- RhZr2 (space group I4/mmm): r²SCAN Bader volume averaged over Zr sites 16.8 Å^3, Bader volume averaged over Rh sites 23.1 Å^3
- Sc4InC2Sb (space group P-6m2): r²SCAN elastic stiffness C11 193 GPa, elastic stiffness C12 63.0 GPa, elastic stiffness C13 43.9 GPa, elastic stiffness C33 193 GPa, elastic stiffness C44 55.0 GPa
- Pd2Ni6Fe (space group C2/m): r²SCAN worst-axis ρ_0λ 10.4 ×10⁻¹⁶ Ω m², transport spin polarization 54 %
- PtNiY6 (space group Pmc2_1): r²SCAN worst-axis ρ_0λ 50.1 ×10⁻¹⁶ Ω m², transport spin polarization -7 %
- FeY2C (space group Immm): r2SCAN+rVV10 elastic stiffness C11 146 GPa, elastic stiffness C12 16.1 GPa, elastic stiffness C13 40.1 GPa, elastic stiffness C22 259 GPa, elastic stiffness C23 25.3 GPa, elastic stiffness C33 92.2 GPa
- SrCaCuO3 (space group C2/m): r2SCAN+U hull distance 9 meV/atom, ρ_calc 4.93 g/cm³
- Rh7Ca4P6 (space group Im-3m): r²SCAN reflectance trough wavelength 480 nm, reflectivity at the dip 47 %
- Al2Ca3Si2 (space group Immm): r²SCAN imaginary part of the interband dielectric function at 3 eV 12, imaginary part of the interband dielectric function at 5 eV 5.8